Computed values

With r2SCAN+rVV10 + harmonic transition-state theory on rescaled r2SCAN geometries and vibrations, we obtain for interstitial Cl (Clᵢ) diffusion in tetragonal copper dialuminide (space group I4/mcm) (in the direction of most rapid transport, [001]) (remark: not checked against measurements; most of the impurity would be trapped at vacancies, so a measured diffusivity would be lower) a log₁₀[D(100 °C)/(m² s⁻¹)] of -21.6, a log₁₀[D(400 °C)/(m² s⁻¹)] of -14.8, a log₁₀[D(800 °C)/(m² s⁻¹)] of -11.6, an Arrhenius activation energy Ea of diffusion at 400 °C of 1.13 eV and a log10 of the diffusion pre-exponential factor D0 (m²/s) at 400 °C of -6.3. With r2SCAN + harmonic transition-state theory, we obtain for interstitial H (Hᵢ) diffusion in orthorhombic dinickel silicide (space group Pnma) (slowest axis [100], without tunneling correction) (remark: not checked against measurements; reaching this path from the most stable site may cost more) a log₁₀[D(100 °C)/(m² s⁻¹)] of -13.2, a log₁₀[D(400 °C)/(m² s⁻¹)] of -10.0, a log₁₀[D(800 °C)/(m² s⁻¹)] of -8.6, an Arrhenius activation energy Ea of diffusion at 400 °C of 0.52 eV and a log10 of the diffusion pre-exponential factor D0 (m²/s) at 400 °C of -6.1. Calculations on interstitial H (Hᵢ) diffusion in orthorhombic rhodium monosilicide (space group Pnma) (near-isotropic, value for the fastest direction, excluding tunneling) with PBEsol + harmonic transition-state theory on rescaled r2SCAN geometries and vibrations (remark: not checked against measurements) yield a log₁₀[D(100 °C)/(m² s⁻¹)] of -11.7, a log₁₀[D(400 °C)/(m² s⁻¹)] of -9.2, a log₁₀[D(800 °C)/(m² s⁻¹)] of -8.2, an Arrhenius activation energy Ea of diffusion at 400 °C of 0.40 eV and a log10 of the diffusion pre-exponential factor D0 (m²/s) at 400 °C of -6.2. With r2SCAN + harmonic transition-state theory, we obtain for F migration by the interstitial mechanism in CoSi (space group P213) (remark: not checked against measurements; most of the impurity would be trapped at vacancies, so a measured diffusivity would be lower) a log₁₀[D(100 °C)/(m² s⁻¹)] of -14.8, a log₁₀[D(400 °C)/(m² s⁻¹)] of -11.0, a log₁₀[D(800 °C)/(m² s⁻¹)] of -9.2, an Arrhenius activation energy Ea of diffusion at 400 °C of 0.64 eV and a log10 of the diffusion pre-exponential factor D0 (m²/s) at 400 °C of -6.2. With r2SCAN + harmonic transition-state theory, we obtain for O migration by the interstitial mechanism in TiN (space group Fm-3m) (remark: not checked against measurements; most of the impurity would be trapped at vacancies, so a measured diffusivity would be lower) a log₁₀[D(100 °C)/(m² s⁻¹)] of -23.3, a log₁₀[D(400 °C)/(m² s⁻¹)] of -15.5, a log₁₀[D(800 °C)/(m² s⁻¹)] of -11.9, an Arrhenius activation energy Ea of diffusion at 400 °C of 1.29 eV and a log10 of the diffusion pre-exponential factor D0 (m²/s) at 400 °C of -5.8. Calculations on interstitial O (Oᵢ) diffusion in cubic metallic rhodium (space group Fm3̄m) with r2SCAN+rVV10 + harmonic transition-state theory on rescaled r2SCAN geometries and vibrations (remark: the same calculation in r2SCAN missed its lab check on diffusivities) yield a log₁₀[D(100 °C)/(m² s⁻¹)] of -27.2, a log₁₀[D(400 °C)/(m² s⁻¹)] of -17.8, a log₁₀[D(800 °C)/(m² s⁻¹)] of -13.5, an Arrhenius activation energy Ea of diffusion at 400 °C of 1.55 eV and a log10 of the diffusion pre-exponential factor D0 (m²/s) at 400 °C of -6.2. With PBEsol + harmonic transition-state theory on rescaled r2SCAN geometries and vibrations, we obtain for interstitial O (Oᵢ) diffusion in hexagonal Ti₂AlC (space group P6₃/mmc) (easiest diffusion direction, lying in (001)) (remark: not checked against measurements; one saddle of the network is mostly a move of host atoms, with an assumed prefactor; reaching this path from the most stable site may cost more) a log₁₀[D(100 °C)/(m² s⁻¹)] of -23.2, a log₁₀[D(400 °C)/(m² s⁻¹)] of -15.5, a log₁₀[D(800 °C)/(m² s⁻¹)] of -11.9, an Arrhenius activation energy Ea of diffusion at 400 °C of 1.28 eV and a log10 of the diffusion pre-exponential factor D0 (m²/s) at 400 °C of -5.9. With r2SCAN+rVV10 + harmonic transition-state theory on rescaled r2SCAN geometries and vibrations, we obtain for interstitial C (Cᵢ) diffusion in orthorhombic iridium monosilicide (space group Pnma) (in the direction of most rapid transport, [001]) (remark: not checked against measurements) a log₁₀[D(100 °C)/(m² s⁻¹)] of -27.3, a log₁₀[D(400 °C)/(m² s⁻¹)] of -17.8, a log₁₀[D(800 °C)/(m² s⁻¹)] of -13.4, an Arrhenius activation energy Ea of diffusion at 400 °C of 1.58 eV and a log10 of the diffusion pre-exponential factor D0 (m²/s) at 400 °C of -6.0. With r2SCAN+rVV10 + harmonic transition-state theory on rescaled r2SCAN geometries and vibrations, we obtain for H migration by the interstitial mechanism in Cu (space group Fm-3m) (no tunneling) (remark: the same calculation in r2SCAN missed its lab check on activation energies) a log₁₀[D(100 °C)/(m² s⁻¹)] of -12.2, a log₁₀[D(400 °C)/(m² s⁻¹)] of -9.5, a log₁₀[D(800 °C)/(m² s⁻¹)] of -8.3, an Arrhenius activation energy Ea of diffusion at 400 °C of 0.44 eV and a log10 of the diffusion pre-exponential factor D0 (m²/s) at 400 °C of -6.2. Calculations on interstitial Cl (Clᵢ) diffusion in hexagonal tantalum mononitride (space group P6̄2m) (at rest Cl takes a site of N and pushes that atom out, in the fastest direction, nearly isotropic) with PBEsol + harmonic transition-state theory on rescaled r2SCAN geometries and vibrations (remark: not checked against measurements; the small cell strains the interstitial, raising its energy; the small cell strains the saddle, raising its energy; one saddle of the network is mostly a move of host atoms, with an assumed prefactor; a lower path may have been missed; most of the impurity would be trapped at vacancies, so a measured diffusivity would be lower) yield a log₁₀[D(100 °C)/(m² s⁻¹)] of -58.3, a log₁₀[D(400 °C)/(m² s⁻¹)] of -35.2, a log₁₀[D(800 °C)/(m² s⁻¹)] of -24.5, an Arrhenius activation energy Ea of diffusion at 400 °C of 3.84 eV and a log10 of the diffusion pre-exponential factor D0 (m²/s) at 400 °C of -6.5. With RPBE + harmonic transition-state theory on rescaled r2SCAN geometries and vibrations, we obtain for interstitial O (Oᵢ) diffusion in hexagonal osmium (space group P6₃/mmc) (slowest axis, ∥ (001) plane) (remark: the same calculation in r2SCAN missed its lab check on diffusivities; most of the impurity would be trapped at vacancies, so a measured diffusivity would be lower; reaching this path from the most stable site may cost more) a log₁₀[D(100 °C)/(m² s⁻¹)] of -34.2, a log₁₀[D(400 °C)/(m² s⁻¹)] of -21.7, a log₁₀[D(800 °C)/(m² s⁻¹)] of -15.9, an Arrhenius activation energy Ea of diffusion at 400 °C of 2.08 eV and a log10 of the diffusion pre-exponential factor D0 (m²/s) at 400 °C of -6.1. Calculations on interstitial O (Oᵢ) diffusion in orthorhombic titanium disilicide (space group Fddd) (slowest direction [010], axes chosen so that a < b < c) with r2SCAN+rVV10 + harmonic transition-state theory on rescaled r2SCAN geometries and vibrations (remark: not checked against measurements; reaching this path from the most stable site may cost more) yield a log₁₀[D(100 °C)/(m² s⁻¹)] of -14.3, a log₁₀[D(400 °C)/(m² s⁻¹)] of -11.0, a log₁₀[D(800 °C)/(m² s⁻¹)] of -9.4, an Arrhenius activation energy Ea of diffusion at 400 °C of 0.55 eV and a log10 of the diffusion pre-exponential factor D0 (m²/s) at 400 °C of -6.9. With r2SCAN + harmonic transition-state theory, we obtain for an additional O atom in a-W₃₆Si₁₄N₅₀ (average over simulation cells, without tunneling correction) (remark: not checked against measurements; for H in metallic glasses such barriers are mostly above the measured ones; a learned potential made the glass; may be off by several orders of magnitude) a common logarithm of the diffusion coefficient D (m² s⁻¹) at 25 °C of -69.9, a common logarithm of the diffusion coefficient D (m² s⁻¹) at 100 °C of -57.1 and a common logarithm of the diffusion coefficient D (m² s⁻¹) at 400 °C of -34.6. With r2SCAN + harmonic transition-state theory, we obtain for interstitial B (Bᵢ) diffusion in tetragonal titanium monoaluminide (space group P4/mmm) (slowest axis, ∥ (001) plane) (remark: not checked against measurements; run without spin, though r2SCAN would give the crystal moments) a log₁₀[D(100 °C)/(m² s⁻¹)] of -35.6, a log₁₀[D(400 °C)/(m² s⁻¹)] of -22.2, a log₁₀[D(800 °C)/(m² s⁻¹)] of -15.9, an Arrhenius activation energy Ea of diffusion at 400 °C of 2.24 eV and a log10 of the diffusion pre-exponential factor D0 (m²/s) at 400 °C of -5.4. Calculations on interstitial F (Fᵢ) diffusion in cubic cobalt metal (space group Fm3̄m) (spin-polarized, FM order) with RPBE + harmonic transition-state theory (remark: not checked against measurements; most of the impurity would be trapped at vacancies, so a measured diffusivity would be lower) yield a log₁₀[D(100 °C)/(m² s⁻¹)] of -13.7, a log₁₀[D(400 °C)/(m² s⁻¹)] of -10.6, a log₁₀[D(800 °C)/(m² s⁻¹)] of -9.1, an Arrhenius activation energy Ea of diffusion at 400 °C of 0.52 eV and a log10 of the diffusion pre-exponential factor D0 (m²/s) at 400 °C of -6.7. Calculations on interstitial I (Iᵢ) diffusion in cubic wolfram (space group Im3̄m) with r2SCAN+rVV10 + harmonic transition-state theory on rescaled r2SCAN geometries and vibrations (remark: not checked against measurements; the small cell strains the interstitial, raising its energy; the small cell strains the saddle, raising its energy; most of the impurity would be trapped at vacancies, so a measured diffusivity would be lower) yield a log₁₀[D(100 °C)/(m² s⁻¹)] of -13.2, a log₁₀[D(400 °C)/(m² s⁻¹)] of -10.6, a log₁₀[D(800 °C)/(m² s⁻¹)] of -9.4, an Arrhenius activation energy Ea of diffusion at 400 °C of 0.43 eV and a log10 of the diffusion pre-exponential factor D0 (m²/s) at 400 °C of -7.4. With r2SCAN + harmonic transition-state theory, we obtain for interstitial H (Hᵢ) diffusion in cubic tantalum monocarbide (space group Fm3̄m) (ignoring quantum-mechanical tunneling) (remark: not checked against measurements; most of the impurity would be trapped at vacancies, so a measured diffusivity would be lower) a log₁₀[D(100 °C)/(m² s⁻¹)] of -11.4, a log₁₀[D(400 °C)/(m² s⁻¹)] of -9.2, a log₁₀[D(800 °C)/(m² s⁻¹)] of -8.1, an Arrhenius activation energy Ea of diffusion at 400 °C of 0.37 eV and a log10 of the diffusion pre-exponential factor D0 (m²/s) at 400 °C of -6.4. With r2SCAN + harmonic transition-state theory on rescaled RPBE geometries and vibrations, we obtain for interstitial He (Heᵢ) diffusion in cubic nickel (space group Fm3̄m) (spin-polarized, FM order) (remark: not checked against measurements; rough, as the barrier is comparable to kT; this functional tends to overestimate metals' moments; most of the impurity would be trapped at vacancies, so a measured diffusivity would be lower) a log₁₀[D(100 °C)/(m² s⁻¹)] of -8.8, a log₁₀[D(400 °C)/(m² s⁻¹)] of -7.7, a log₁₀[D(800 °C)/(m² s⁻¹)] of -7.1, an Arrhenius activation energy Ea of diffusion at 400 °C of 0.19 eV and a log10 of the diffusion pre-exponential factor D0 (m²/s) at 400 °C of -6.3. With PBEsol + harmonic transition-state theory on rescaled r2SCAN geometries and vibrations, we obtain for interstitial Cl (Clᵢ) diffusion in cubic molybdenum (space group Im3̄m) (remark: not checked against measurements; most of the impurity would be trapped at vacancies, so a measured diffusivity would be lower) a log₁₀[D(100 °C)/(m² s⁻¹)] of -8.7, a log₁₀[D(400 °C)/(m² s⁻¹)] of -8.0, a log₁₀[D(800 °C)/(m² s⁻¹)] of -7.7, an Arrhenius activation energy Ea of diffusion at 400 °C of 0.11 eV and a log10 of the diffusion pre-exponential factor D0 (m²/s) at 400 °C of -7.2. Calculations on interstitial F (Fᵢ) diffusion in cubic platinum (space group Fm3̄m) with RPBE + harmonic transition-state theory on rescaled r2SCAN geometries and vibrations (remark: not checked against measurements; run without spin, though r2SCAN would give the crystal moments; most of the impurity would be trapped at vacancies, so a measured diffusivity would be lower) yield a log₁₀[D(100 °C)/(m² s⁻¹)] of -14.7, a log₁₀[D(400 °C)/(m² s⁻¹)] of -10.9, a log₁₀[D(800 °C)/(m² s⁻¹)] of -9.2, an Arrhenius activation energy Ea of diffusion at 400 °C of 0.63 eV and a log10 of the diffusion pre-exponential factor D0 (m²/s) at 400 °C of -6.3. Calculations on interstitial Ar (Arᵢ) diffusion in cubic scandium trialuminide (space group Pm3̄m) (resting state: Ar_Al + kicked-out Al) with PBEsol + harmonic transition-state theory on rescaled r2SCAN geometries and vibrations (remark: not checked against measurements; the small cell strains the interstitial, raising its energy; most of the impurity would be trapped at vacancies, so a measured diffusivity would be lower) yield a log₁₀[D(100 °C)/(m² s⁻¹)] of -26.7, a log₁₀[D(400 °C)/(m² s⁻¹)] of -17.9, a log₁₀[D(800 °C)/(m² s⁻¹)] of -13.9, an Arrhenius activation energy Ea of diffusion at 400 °C of 1.46 eV and a log10 of the diffusion pre-exponential factor D0 (m²/s) at 400 °C of -7.0. Calculations on interstitial H (Hᵢ) diffusion in hexagonal niobium mononitride (space group P6̄m2) (slowest diffusion direction, in the (001) plane, tunneling neglected) with r2SCAN + harmonic transition-state theory (remark: not checked against measurements) yield a log₁₀[D(100 °C)/(m² s⁻¹)] of -36.2, a log₁₀[D(400 °C)/(m² s⁻¹)] of -22.5, a log₁₀[D(800 °C)/(m² s⁻¹)] of -16.2, an Arrhenius activation energy Ea of diffusion at 400 °C of 2.27 eV and a log10 of the diffusion pre-exponential factor D0 (m²/s) at 400 °C of -5.5. Calculations on interstitial H (Hᵢ) diffusion in cubic gold (space group Fm3̄m) (ignoring quantum-mechanical tunneling) with PBEsol + harmonic transition-state theory on rescaled r2SCAN geometries and vibrations (remark: the same calculation in r2SCAN missed its lab check on activation energies) yield a log₁₀[D(100 °C)/(m² s⁻¹)] of -8.0, a log₁₀[D(400 °C)/(m² s⁻¹)] of -7.5, a log₁₀[D(800 °C)/(m² s⁻¹)] of -7.3, an Arrhenius activation energy Ea of diffusion at 400 °C of 0.07 eV and a log10 of the diffusion pre-exponential factor D0 (m²/s) at 400 °C of -7.0. Calculations on an additional N atom in a-WN (average over simulation cells, without tunneling correction) with RPBE + harmonic transition-state theory on rescaled r2SCAN geometries and vibrations (remark: not checked against measurements; a cell of the glass isn't fully settled; a saddle's energy may be too low, if the glass itself settled; one hop may have a higher saddle; leaves out a cell with no converged saddle; exchange with the host's own atoms wasn't searched, and may be easier; for H in metallic glasses such barriers are mostly above the measured ones; a learned potential made the glass; may be off by several orders of magnitude) yield a common logarithm of the diffusion coefficient D (m² s⁻¹) at 25 °C of -49.2, a common logarithm of the diffusion coefficient D (m² s⁻¹) at 100 °C of -40.6 and a common logarithm of the diffusion coefficient D (m² s⁻¹) at 400 °C of -25.4.